Compound, Symmetry, System, Theory, Remark, Result
YScTe₃, P2₁/m, "(010) surface plane, 8.4 Å thick", optPBE-vdW, -, calculated bandgap 1.03 eV
Ba₂TaN₃, C2/c, "N-site P (site 1 of 4), substituted fraction x = 1/12", r2SCAN+D3(BJ)-ATM, -, calculated widest band gap in the vicinity of the Fermi level 2.043 eV; calculated HOMO-LUMO gap 2.043 eV
YRhGa, Pnma, "Ga-site In, substituted fraction x = 1/8", r²SCAN, -, substitutional energy 0.46 eV
PdNiSn₂, P3̄m1, "(112̄0) surface plane, 8.0 Å thick", vdW-DF3-opt1, -, density of states within about 0.2 eV of the Fermi energy 0.649 states/eV per atom
GaAl₃SbPAs₂, Amm2, -, GGA-PBEsol, -, calculated bandgap 0.62 eV
ZrSn₃Se₈, P2/m, "two-dimensional crystal, layer count 2", HISS, -, CBM depth below vacuum 5.78 eV
ReSTe, F4̄3m, "Re-site Cd, substituted fraction x = 1/16", r²SCAN, -, "a-axis length 10.24 Å; doped-site bond distance d_avg, averaged over the 3 nearest neighbours 2.639 Å; change in average atomic volume 2.960 %"
CrNi₃Te₄, P4̄3m, "neutral Ni on the Cr site, 32-atom supercell, elemental reference states", r²SCAN, doubtful, energy of formation 0.09 eV
Nb₅Ru₆Pt, Immm, "(001) surface plane, 19.0 Å thick", r²SCAN, -, surface energy γ 2.62 J m⁻²
HfMoGa₆, P4/mmm, "neutral vacancy on the Mo sublattice, 32-atom supercell, elemental reference states", HSE, doubtful: it includes the strain energy of another functional's geometry, energy of formation 0.27 eV
Hf₃ZrS₇Se, Pm, "Hf-site vanadium (site 2 of 3), substituted fraction x = 1/6", r2SCAN+rVV10, -, total spin moment per cell 1.044 Bohr magnetons; highest spin moment of any atom 1.259 Bohr magnetons
Hf4AuGaN2, P-6m2, "(11-20) surface, 4.8 Å film", HSE, doubtful: it includes the strain energy of another functional's geometry, surface energy γ 1.96 J m⁻²
Ti₂AgAl₃, Amm2, -, SCAN+rVV10, -, density of states within about 0.4 eV of the Fermi energy 0.523 states/eV per atom; spin polarization around the Fermi energy -2.36 %; highest spin moment of any atom 0.562 Bohr magnetons
PdNiF2, R-3m, "(11-20) surface, 4.3 Å film", BLYP, -, density of states within about 0.2 eV of the Fermi energy 0.841 states/eV per atom; spin polarization around the Fermi energy -85.39 %; highest spin moment of any atom 1.507 Bohr magnetons
Sr2SnO4, P42/ncm, "Re substituting for Sr, 1 in 8", HSE, -, a-axis length 5.784 Å; cell parameter along the c axis 12.49 Å; change in average atomic volume 0.402 %
Zr₅Ta₃Rh, Imm2, -, r²SCAN, -, formation energy from the elements -0.02 eV per atom
Au₃Cu, Pm3̄m, "Au-site Ta, substituted fraction x = 1/24", r²SCAN, -, "a-axis length 4.014 Å; doped-site bond distance d_avg, averaged over the 12 nearest neighbours 2.799 Å; change in average atomic volume 0.112 %"
epsilon-Au₃In, -, "(001) surface plane, 5.1 Å thick", optB88-vdW, -, work function Φ 5.04 eV
FrTl₂F₇, Cmmm, "neutral H at an interstitial site, 30-atom simulation cell", r²SCAN, -, largest displacement of a host atom 0.330 Å
VRuCoPt, Pmmm, "neutral Ru on the vanadium site, 32-atom supercell, elemental reference states", r2SCAN+SOC, doubtful: it includes the strain energy of another functional's geometry, energy of formation 2.21 eV
Ta2Nb5, I4/mmm, "neutral Nb vacancy (site 3 of 3), 35-atom cell", GGA-PBEsol, -, density of states within about 0.4 eV of the Fermi energy 1.333 states/eV per atom
PtGaSi, F4̄3m, "Si-site Cu, substituted fraction x = 1/8", HSE, -, substitutional energy 0.60 eV
Sn₂Sb₂STe₄, P3̄m1, -, LDA, -, calculated HOMO-LUMO gap 0.069 eV
NiCu, -, "(001)-oriented film, thickness of about 12 Å, with substitution of the outermost Cu by Ru", HSE, doubtful, work function Φ 4.76 eV